DFT results

Within r2SCAN+U, Ba2CoTaO6 [P4/mbm, tetragonal] is found to have a calculated smallest valence-to-conduction band separation at the same k-point of 1.58 eV.

potassium magnesium hydride [Pm-3m, cubic] was studied in hybrid DFT (HSE06), where its calculated smallest valence-to-conduction band separation at the same k-point equals 5.85 eV.